Computed values

Q: What does r2SCAN give for ZrRuIrZn (space group No. 47)?
A: The bulk modulus is 206 GPa.

Task: estimate the r2SCAN+rVV10 result for C16H10N4 (space group No. 2).
Answer: bulk modulus 15 GPa